CaPd$_2$Au$_4$ in I4/mmm
functional: r2SCAN+SOC
electronic density of states near the Fermi level (within about 0.4 eV): 0.355 states/eV per atom